Simulation summary

compound & system & method & remark & result \\
\hline
gaseous CuCl(OH2) & name: aquachlorocopper & ωB97M-V//ωB97X-D3(BJ) & not checked against measurements; the double hybrid and the other functionals disagree & adiabatic ionization energy (AIE) 9.03 eV \\
gaseous W(CO)3(PH3) & name: tricarbonyl(phosphine)tungsten & ωB97M-V//ωB97X-D3(BJ) & not checked against measurements; far from the other functionals & adiabatic ionization energy (AIE) 7.23 eV \\
gaseous Se(tBu) & name: (tert-butyl)selenium & ωB97M-V//ωB97X-D3(BJ) & not checked against measurements & adiabatic ionization energy (AIE) 8.40 eV \\
gaseous V(vinyl)Cl2 & name: dichloro(vinyl)vanadium & ωB97M-V//ωB97X-D3(BJ) & not checked against measurements; a ground state's spin is unsure & adiabatic ionization energy (AIE) 8.46 eV \\
gaseous AlBr2(thf) & name: dibromo(tetrahydrofuran)aluminium & ωB97M-V//ωB97X-D3(BJ) & not checked against measurements & adiabatic ionization energy (AIE) 5.50 eV \\
gaseous GeS2 & name: germanium disulfide & ωB97M-V//ωB97X-D3(BJ) & not checked against measurements & adiabatic ionization energy (AIE) 10.02 eV; vertical electron affinity (VEA) 0.57 eV; adiabatic electron affinity 1.98 eV; vertical detachment energy of the anion 2.91 eV \\
gaseous LaCl & name: lanthanum monochloride & ωB97M-V//ωB97X-D3(BJ) & not checked against measurements; a ground state's spin is unsure; spin-contaminated & adiabatic ionization energy (AIE) 5.62 eV; vertical electron affinity (VEA) 0.81 eV; adiabatic electron affinity 0.89 eV \\
gaseous Ge(CH2tBu)Cl3 & name: trichloro(neopentyl)germane & r2SCAN-D4//ωB97X-D3(BJ) & not checked against measurements; the ion is at best metastable & adiabatic ionization energy (AIE) 9.45 eV \\
gaseous Pt(CO)(CNMe) & name: carbonyl(methyl isocyanide)platinum & ωB97M-V//ωB97X-D3(BJ) & not checked against measurements & adiabatic ionization energy (AIE) 7.65 eV \\
gaseous CrO3 & name: chromium trioxide & r2SCAN-D4//ωB97X-D3(BJ) & the double hybrid and the other functionals disagree & adiabatic ionization energy (AIE) 11.25 eV \\
gaseous Cu(NH2)2 & name: diamidocopper & PBE0-D3(BJ)//ωB97X-D3(BJ) & not checked against measurements & first adiabatic ionization energy (cation relaxes to a rearranged structure) 7.83 eV \\
gaseous InCl(NEt2) & name: chloro(diethylamido)indium & PBE0-D3(BJ)//ωB97X-D3(BJ) & not checked against measurements; the ion is at best metastable & adiabatic ionization energy (AIE) 6.93 eV \\
gaseous SiFClBr & name: bromochlorofluorosilyl radical & r2SCAN-D4//ωB97X-D3(BJ) & - & adiabatic ionization energy (AIE) 8.15 eV \\
gaseous GeClI3 & name: chlorotriiodogermane & B2GP-PLYP-D3(BJ)//ωB97X-D3(BJ) & not checked against measurements & adiabatic ionization energy (AIE) 9.25 eV; adiabatic electron affinity 2.49 eV \\
gaseous GaCl & name: gallium monochloride & B2GP-PLYP-D3(BJ)//ωB97X-D3(BJ) & not checked against measurements & adiabatic ionization energy (AIE) 9.84 eV; adiabatic electron affinity 0.16 eV; vertical detachment energy of the anion 0.27 eV \\
gaseous phenol & - & r2SCAN-D4//ωB97X-D3(BJ) & - & adiabatic ionization energy (AIE) 8.22 eV \\
gaseous EtCp & name: ethylcyclopentadienyl radical & ωB97M-V//ωB97X-D3(BJ) & a ground state's spin is unsure & adiabatic ionization energy (AIE) 7.92 eV \\
gaseous GaF2I & name: difluoroiodogallium & CCSD(T)//ωB97X-D3(BJ) & not checked against measurements & adiabatic ionization energy (AIE) 10.36 eV; adiabatic electron affinity 1.87 eV \\
gaseous (CH3)3SiOSi(CH3)OSi(CH3)3 & - & ωB97M-V//ωB97X-D3(BJ) & not checked against measurements & adiabatic ionization energy (AIE) 5.37 eV \\
gaseous Ti(O)H2 & name: dihydridooxotitanium & CCSD(T)//ωB97X-D3(BJ) & not checked against measurements; a large triples correction & first adiabatic ionization energy (cation relaxes to a rearranged structure) 7.46 eV \\
gaseous P(iPr)Cl & name: chloro(isopropyl)phosphorus & ωB97M-V//ωB97X-D3(BJ) & not checked against measurements & adiabatic ionization energy (AIE) 7.77 eV \\
gaseous ZnMe(NMe2) & name: (dimethylamido)(methyl)zinc & CCSD(T)//ωB97X-D3(BJ) & not checked against measurements; a structure keeps a stray imaginary mode & adiabatic ionization energy (AIE) 7.44 eV \\
gaseous ZrBr3 & name: zirconium tribromide & CCSD(T)//ωB97X-D3(BJ) & not checked against measurements & adiabatic ionization energy (AIE) 7.70 eV; vertical electron affinity (VEA) 1.44 eV \\
gaseous Ru(CO)2(NH3) & name: amminedicarbonylruthenium & ωB97M-V//ωB97X-D3(BJ) & not checked against measurements; unsure, as CCSD(T) disagrees & adiabatic ionization energy (AIE) 6.38 eV \\